First-principles data

Crystal & Symmetry & System & Theory & Remark & Result \\
\hline
Al$_{5}$Co$_{2}$Ti(114) surface & I4/mmm & - & r²SCAN & - & work function 4.6 eV \\
Sc$_{2}$N & R$\bar{3}$m & - & GGA-PBEsol & - & formation energy -1.4 eV per atom \\
W5N6 & P63/mcm & - & HSE & - & calculated band gap 0.0 eV \\
Cs$_{20}$CBi$_{16}$ & P1 & non-spin-polarized & r²SCAN+rVV10 & - & volume 46 Å³ per atom \\
RuZr$_{5}$Sb$_{3}$(10$\bar{1}$0) surface & P6$_{3}$/mcm & - & GGA-PBEsol & - & work function 4.0 eV \\
B2 IrSc(110) surface & - & - & r²SCAN & on (110), O next to Sc, H to Ir and Sc & barrier to splitting adsorbed H2O in r2SCAN 0.22 eV; transition-state energy for splitting H2O in r2SCAN -0.659 eV \\
Ti$_{3}$CaSr$_{2}$O$_{9}$(110) surface & P4/mmm & atoms: as cut & r²SCAN+rVV10 & - & semilocal ionisation energy 8.11 eV; semilocal electron affinity 5.83 eV \\
FeCu$_{2}$SiSe$_{4}$ & I$\bar{4}$2m & - & HSE & - & calculated band gap 2.1 eV \\
A-site-ordered perovskite Fe$_{4}$Cu$_{3}$YO$_{12}$(110) surface & - & - & RPBE & - & adsorption energy of Cl by RPBE 0.03 eV \\
HgGeSb2 & I-42d & - & r²SCAN+rVV10 & - & magnetic moment 0.0 μB per atom \\
CdMg$_{3}$Th$_{2}$ & P6$_{3}$/mmc & - & r²SCAN+rVV10 & - & magnetic moment 0.0 μB per atom \\
Sn8Ge15RuO48 & P1 & - & r²SCAN & - & volume 13 Å³ per atom \\